formula; symmetry; theory; number of interstitial electrons per formula unit
AgBa3Cu; C2/m, monoclinic; r2SCAN+rVV10; 0.04
La12Ni6Si; Im-3, cubic; DFT-r2SCAN; 0.42
Sc12Pd6Bi; Im-3; DFT-r2SCAN; 0.03
Rb6Ag2O; P63mc; DFT-r2SCAN; 0.07